silver aluminate (space group P6_3/mmc), neutral hydrogen at an interstitial site (H_i), 32-atom supercell, referenced to the pure elements / GGA-PBEsol / formation energy E_f: 1.27 eV
barium antimonate (space group P-31m), neutral oxygen monovacancy (VO), 27-atom supercell, referenced to the pure elements / SevenNet-l3i5 (machine-learned potential) / formation energy E_f: 4.03 eV
ordered Si0.5Ge0.5 (space group P1), neutral silicon monovacancy (VSi) (site 4 of 5), germanium-rich, 30 atoms/cell / LAK (remark: doubtful: it includes the strain energy of another functional's geometry) / formation energy E_f: 3.14 eV
ordered SnS1.25Se0.75 (space group Cm), neutral sulfur monovacancy (VS) (site 1 of 4), 24-atom supercell, referenced to the pure elements / PBE+D3(BJ) / formation energy E_f: 1.78 eV
VReB4 (space group P-6m2), neutral boron monovacancy (v_B) (site 1 of 2), 24-atom supercell, referenced to the pure elements / GGA-PBEsol / formation energy E_f: 3.37 eV
Ga2AlAs2Sb (space group Imm2), neutral antimony monovacancy (VSb), 30-atom supercell, referenced to the pure elements / GGA-PBEsol / formation energy E_f: 2.19 eV
Hf3Sn3N8 (space group R-3m), neutral nitrogen monovacancy (VN) (next to 2 Hf and 2 Sn), 28-atom supercell, referenced to the pure elements / GGA-PBEsol / formation energy E_f: 1.65 eV
ZrSnS2Se2 (space group P3m1), neutral zirconium on the tin site (ZrSn), 24-atom supercell, referenced to the pure elements / LDA (remark: doubtful: it includes the strain energy of another functional's geometry) / formation energy E_f: -2.90 eV
HfZr3O8 (space group P-42m), neutral Zr vacancy (site 1 of 2), 24-atom cell, from the pure elements / LDA (remark: doubtful: it includes the strain energy of another functional's geometry) / formation energy E_f: 17.50 eV
spinel cobalt chromite, neutral cobalt monovacancy (VCo), 28-atom supercell, referenced to the pure elements / revTPSS (remark: doubtful: it includes the strain energy of another functional's geometry) / formation energy E_f: 1.46 eV
titanium orthosilicate (space group P2), neutral titanium monovacancy (VTi) (site 2 of 3), 36-atom supercell, referenced to the pure elements / AM05 / formation energy E_f: 14.77 eV
Ni6TlAlN2 (space group P4/mmm), neutral boron at an interstitial site (B_i), 40-atom supercell, referenced to the pure elements / PET-OMat-S (machine-learned potential) / formation energy E_f: 1.07 eV
aluminum oxide (space group R-3), neutral oxygen monovacancy (VO), aluminum-rich, 40 atoms/cell / r²SCAN / formation energy E_f: 1.90 eV
wurtzite cadmium oxide, neutral cadmium monovacancy (VCd), oxygen-rich, 36 atoms/cell / GGA-PBEsol / formation energy E_f: 2.89 eV
iron palladium (space group P6_3/mmc), neutral palladium monovacancy (VPd), iron-rich, 36 atoms/cell / PET-OMat-S (machine-learned potential) / formation energy E_f: 1.81 eV
Al5PAs3Sb (space group R3m), neutral antimony on the aluminum site (SbAl) (site 5 of 5), 70-atom supercell, referenced to the pure elements / GGA-PBE (remark: doubtful: it includes the strain energy of another functional's geometry) / formation energy E_f: 2.59 eV
Ti2CN (space group P-3m1), neutral titanium monovacancy (VTi) (next to 3 C and 3 N), 48-atom supercell, referenced to the pure elements / GGA-PBEsol / formation energy E_f: 6.57 eV
Pb2TeO5 (space group C2/c), neutral oxygen monovacancy (VO) (site 2 of 3), 32-atom supercell, referenced to the pure elements / LAK (remark: doubtful: it includes the strain energy of another functional's geometry) / formation energy E_f: 2.47 eV
2H-WSSe, neutral tungsten self-interstitial (W_i), 24-atom supercell, referenced to the pure elements / rev-vdW-DF2 (remark: doubtful: the cells may differ in a second way, such as a distortion that only some of them made, so their differences needn't come from the stated change) / formation energy E_f: 4.21 eV
Mg5ZnCdSe7 (space group Imm2), neutral Cd interstitial, 28-atom cell, from the pure elements / PET-MAD-S 1.6 (machine-learned potential) / formation energy E_f: 2.05 eV
Mg2CdZn3O6 (space group P3m1), neutral Zn-on-Cd antisite, 48-atom cell, from the pure elements / r²SCAN / formation energy E_f: -0.53 eV
ordered Ge1.5Si1.5N4 (space group C2), neutral germanium monovacancy (VGe) (site 1 of 2), 28-atom supercell, referenced to the pure elements / GGA-PBEsol (remark: doubtful) / formation energy E_f: 8.44 eV
HfZr2TiO8 (space group I-4), neutral copper at an interstitial site (Cu_i), 24-atom supercell, referenced to the pure elements / GGA-PBEsol / formation energy E_f: 4.30 eV
beta-lithium nitride, neutral lithium on the nitrogen site (LiN), lithium-rich, 24 atoms/cell / GGA-PBEsol / formation energy E_f: 5.10 eV
ordered Hf0.75Zr0.25O2 (space group Pmm2), neutral oxygen monovacancy (VO) (site 4 of 6), 24-atom supercell, referenced to the pure elements / LDA (remark: doubtful: it includes the strain energy of another functional's geometry) / formation energy E_f: 6.67 eV
NaZnAs (space group P4/nmm), neutral O interstitial, 24-atom cell, from the pure elements / GGA-PBEsol / formation energy E_f: -1.63 eV
B2 RuAl (space group Pm-3m), neutral Ru vacancy, 32-atom cell, Ru-rich / MACE-MPA-0 (machine-learned potential) / formation energy E_f: 1.39 eV
ordered Al0.75In0.25 (space group I4/mmm), neutral indium monovacancy (VIn), indium-rich, 36 atoms/cell / r²SCAN / formation energy E_f: 0.24 eV
ordered Sn0.75Ge0.25O2 (space group Cmmm), neutral tin monovacancy (VSn) (site 1 of 2), 24-atom supercell, referenced to the pure elements / PBE+D3(BJ) (remark: doubtful: it includes the strain energy of another functional's geometry) / formation energy E_f: 11.06 eV
LiB2C4 (space group Cmmm), neutral boron monovacancy (VB), 28-atom supercell, referenced to the pure elements / PET-OMAD-S (machine-learned potential) / formation energy E_f: 4.24 eV
SrCu2O3 (space group Cmmm), neutral strontium monovacancy (VSr), 36-atom supercell, referenced to the pure elements / GGA-PBEsol / formation energy E_f: 5.97 eV
Ga2Al3As3Sb2 (space group Cm), neutral arsenic monovacancy (VAs) (site 3 of 3), 30-atom supercell, referenced to the pure elements / GGA-PBEsol (remark: doubtful) / formation energy E_f: 2.74 eV